## ordered RuCoZnSi₀.₅Ge₀.₅ (space group #115), superlattice period 2 + 2
LDA results
density of states N(E) averaged over approximately E_F ± 0.4 eV: 0.469 states/eV per atom

## ordered In₀.₅Ga₀.₅Se, nanosheet
HSEsol results
remark: doubtful
electron affinity χ: 4.19 eV

## CoNiAgCuSn₄ (space group #6), superlattice period 2 + 2
PW91 results
remark: doubtful: the k-mesh, or the interpolation on it, may be too coarse
density of states N(E) averaged over approximately E_F ± 0.4 eV: 0.501 states/eV per atom

## PdTeSe (space group #156)
PBE results
density of states N(E) averaged over approximately E_F ± 0.4 eV: 0.434 states/eV per atom

## AgAlSeS (space group #24), superlattice period 1 + 1
PBEsol results
CBM effective mass: 0.17 m₀

## HCdOCl (space group P63mc)
HSE06@PBE results
calculated band gap E_g: 3.98 eV

## InGaSbBi (space group #160), superlattice period 4 + 4
PBEsol results
ρ_calc: 6.418 g/cm³
mean nearest-neighbour distance: 2.759 Å
a-axis length: 4.587 Å
lattice parameter c: 87.80 Å
In–neighbour distance averaged over the 4 closest atoms: 2.843 Å
Ga–neighbour distance averaged over the 4 closest atoms: 2.738 Å

## Ge₂SbBiSe₅, nanosheet
LDA results
calculated band gap E_g: 0.59 eV

## WSe₂, nanosheet, bilayer, 180° twist, Se on top of W
r2SCAN results
VBM depth below vacuum: 5.22 eV

## dhcp Al
PBEsol results
density of states N(E) averaged over approximately E_F ± 0.4 eV: 0.414 states/eV per atom

## PtSe₂, nanosheet, parallel bilayer, Se-on-Pt stacking
PBE results
VBM depth below vacuum: 5.05 eV

## Li₂BiSbS₄ (space group #123), superlattice period 1 + 1
vdW-DF-C09 results
formation enthalpy: -0.86 eV per atom

## TaP2 (space group I4/mmm)
PET-OMAD-S (machine-learned potential) results
formation enthalpy: -0.65 eV per atom

## Sn2STe (space group R-3m)
HSE06 results
remark: doubtful: the step to a band edge, which was taken from another method's bands, may not hold here
calculated band gap E_g: 0.00 eV

## MoGeSi (space group I4mm)
LDA results
volume: 13.9 Å^3/atom

## SnGeSi4 (space group Pmma), 2 + 2 superlattice
PET-OMat-S (machine-learned potential) results
formation enthalpy: 0.09 eV per atom